Simulation summary

## triclinic V4LiO10 in No. 1
r2SCAN+U results
remark: the magnetic order is undecided
magnetic moment per atom: 0.0 μ_B/atom

## Mg5ZnN4 in Pmmn
r2SCAN+rVV10 results
magnetic moment per atom: 0.0 μ_B/atom

## Mn6Sn2CN in P4/mmm
r2SCAN results
magnetic moment per atom: 0.0 μ_B/atom

## LaAgIn2 in I4/mmm
r2SCAN results
magnetic moment per atom: 0.0 μ_B/atom

## Ca2InPN4 in Pmn21
HSE06 results
magnetic moment per atom: 0.0 μ_B/atom

## rocksalt lanthanum monoarsenide
r2SCAN results
magnetic moment per atom: 0.0 μ_B/atom

## triclinic SnTi3Ca4Si4O20 in No. 2
r2SCAN results
magnetic moment per atom: 0.0 μ_B/atom

## orthorhombic Bi2Tl3Rb3 in No. 63
r2SCAN results
magnetic moment per atom: 0.0 μ_B/atom

## orthorhombic BeB2C2 in No. 59
r2SCAN+rVV10 results
magnetic moment per atom: 0.0 μ_B/atom

## monoclinic Th4B2C5 in No. 12
r2SCAN results
magnetic moment per atom: 0.0 μ_B/atom

## Bi2In4O9 in Pbam
r2SCAN results
magnetic moment per atom: 0.0 μ_B/atom

## Sr3Fe2MoO9 in C2/m
r2SCAN results
magnetic moment per atom: 0.0 μ_B/atom

## orthorhombic Fe14TiSi in No. 65
r2SCAN results
magnetic moment per atom: 2.1 μ_B/atom

## rhombohedral Sb8Se3 in No. 166
r2SCAN+D4 results
magnetic moment per atom: 0.0 μ_B/atom

## AgTiF6 in P-1
r2SCAN+U results
magnetic moment per atom: 0.0 μ_B/atom

## tetragonal VTi2Ge2 in No. 127
r2SCAN results
magnetic moment per atom: 0.0 μ_B/atom

## tetragonal GaPd14Si in No. 123
r2SCAN results
magnetic moment per atom: 0.0 μ_B/atom

## zircon-type thulium orthovanadate
r2SCAN+U results
remark: 4f moments left out
magnetic moment per atom: 0.0 μ_B/atom

## D022 VNi3 in I4/mmm
r2SCAN results
magnetic moment per atom: 0.0 μ_B/atom

## tetragonal CuPd2Zr in No. 139
r2SCAN results
magnetic moment per atom: 0.0 μ_B/atom

## cubic Ag2O in Pn-3m
r2SCAN results
magnetic moment per atom: 0.0 μ_B/atom

## CdGe2I6 in P-31m
r2SCAN+rVV10 results
magnetic moment per atom: 0.0 μ_B/atom

## monoclinic BiCd4O10B3 in No. 8
HSE06 results
magnetic moment per atom: 0.0 μ_B/atom

## monoclinic Mg2Si2AsP3 in No. 5
r2SCAN results
magnetic moment per atom: 0.0 μ_B/atom

## orthorhombic palladium disulfide
r2SCAN+rVV10 results
magnetic moment per atom: 0.0 μ_B/atom

## distorted infinite-layer FeCaO2
r2SCAN results
magnetic moment per atom: 0.0 μ_B/atom

## orthorhombic MgCu2O3 in No. 65
r2SCAN+U results
magnetic moment per atom: 0.0 μ_B/atom

## orthorhombic ZnCu2SiTeS3 in No. 31
r2SCAN results
magnetic moment per atom: 0.0 μ_B/atom

## chalcopyrite Ga2SbAs
r2SCAN+rVV10 results
magnetic moment per atom: 0.0 μ_B/atom

## orthorhombic FeTaGe in No. 62
r2SCAN results
magnetic moment per atom: 0.0 μ_B/atom

## MnVO4 in Imma
HSE06 results
magnetic moment per atom: 0.0 μ_B/atom

## ZrSnTe4 in P2/m
r2SCAN results
magnetic moment per atom: 0.0 μ_B/atom